Simulation summary

Within DFT-PBEsol, CoCsH5Rb (space group P2_1/m, no. 11) is found to have a density of 3.51 g/cm³.
Within DFT (r2SCAN), KO3Ta (space group Pm-3m, no. 221) is found to have a density of 7.01 g/cm³ and a cohesive energy of 6.39 eV/atom. As measured, it has a density of 7.013 g/cm³ (perovskite type, X-ray cell volume).
Within vdW-DF3-opt2, AgBr4Cs2 (space group I4/mmm, no. 139) is found to have a density of 4.55 g/cm³, an energy above competing phases of 21 meV/atom and a states at Fermi level of 0.46 per eV per atom.
F6HfK2 (space group C2/c, no. 15) was studied in DFT (r2SCAN), where its density equals 4.80 g/cm³, its energy above competing phases equals -12 meV/atom and its cohesive energy equals 5.19 eV/atom. As measured, F6HfK2 (C2/c) has a density of 4.76 g/cm³.
AgS2Sb (space group Fd-3m, no. 227) was studied in r2SCAN+rVV10, where its density equals 5.82 g/cm³, its energy above competing phases equals 48 meV/atom and its cohesive energy equals 3.24 eV/atom. Experiment gives AgS2Sb (miargyrite, C2/c) a density of 5.25 g/cm³.
Within r2SCAN+rVV10, TeSO5 (space group Cc) is found to have a density of 4.17 g/cm³, an energy above competing phases of 41 meV/atom and a cohesive energy of 4.05 eV/atom.
Within DFT-PBE, Bi2O6RbSr (space group Fm-3m, no. 225) is found to have a density of 7.11 g/cm³, an energy above competing phases of 74 meV/atom, a cohesive energy of 4.03 eV/atom and a states at Fermi level of 0.08 per eV per atom.
Within r2SCAN+rVV10, Al7H4Li5 (space group R-3m, no. 166) is found to have a density of 1.96 g/cm³, a cohesive energy of 2.96 eV/atom and a states at Fermi level of 0.166 per eV per atom.